Calculated properties

[r2SCAN+rVV10] a-In26.4Sn9.4Si1.9O62.3 (remark: a learned potential made the glass): density = 6.575 g/cm³, Young's modulus = 109 GPa, mean coordination of the cations = 5.64, mean bond length = 2.117 Å, formation energy = -1.85 eV/atom
[r²SCAN] amorphous Si59Sr30K6P5 oxide (remark: a learned potential made the glass): static dielectric constant = 7.17
[r2SCAN+rVV10] a-SiCN:H (54 at.% Si, 28 at.% C, 9 at.% N and 9 at.% H, mass density 2.366 g cm⁻³) (remark: a learned potential made the glass): Young's modulus = 161 GPa, mean bond length = 1.989 Å, formation energy = 0.0239 eV/atom, pressure = -5.5 GPa
[r2SCAN+rVV10] a-Si–B–O–N (24.1 at.% Si, 14.8 at.% B, 42.8 at.% O and 18.3 at.% N) (remark: a learned potential made the glass): density = 2.310 g/cm³, Young's modulus = 90.9 GPa, mean coordination of the cations = 3.59, mean bond length = 1.583 Å, formation energy = -2.19 eV/atom
[r2SCAN+rVV10] a-AsSbSeS (atomic ratio As:Sb:Se:S = 33:28:23:16) (remark: a learned potential made the glass): density = 4.788 g/cm³, Young's modulus = 21.8 GPa, mean coordination = 2.65, mean bond length = 2.554 Å, formation energy = -0.0518 eV/atom
[r2SCAN with HSE06's shift] a-Al30.2Na16.3O53.5 (remark: a learned potential made the glass): calculated Tauc gap = 5.09 eV, refractive index at 633 nm = 1.578
[r2SCAN+rVV10] a-AsSbSe (atomic ratio As:Sb:Se = 17:13:70) (remark: a learned potential made the glass): density = 4.699 g/cm³, Young's modulus = 17.5 GPa, mean bond length = 2.497 Å, formation energy = -0.0394 eV/atom
[r2SCAN with HSE06's shift] a-In26.4Ga13.6O60 (remark: a learned potential made the glass): refractive index at 633 nm = 2.060
[r2SCAN+rVV10] a-Hf19.7Ti13.7O66.7 (remark: a learned potential made the glass): density = 7.322 g/cm³, Young's modulus = 141 GPa, mean coordination of the cations = 6.13, mean bond length = 2.041 Å, formation energy = -3.55 eV/atom
[r2SCAN+rVV10] a-AgGeSbTe (atomic ratio Ag:Ge:Sb:Te = 9:25:11:55) (remark: a learned potential made the glass): density = 5.912 g/cm³, Young's modulus = 27.8 GPa, mean coordination = 3.21, mean bond length = 2.790 Å, formation energy = 0.0406 eV/atom
[r2SCAN+rVV10] a-Sn15.4Ga14.7Zn8.5O61.4 (remark: a learned potential made the glass): density = 5.882 g/cm³, Young's modulus = 118 GPa, mean coordination of the cations = 5.02, mean bond length = 1.990 Å, formation energy = -1.82 eV/atom
[r2SCAN+rVV10] amorphous Ge42Te38Se20 (remark: a learned potential made the glass): density = 5.144 g/cm³, Young's modulus = 24.3 GPa, mean coordination = 2.82, mean bond length = 2.599 Å, formation energy = -0.0175 eV/atom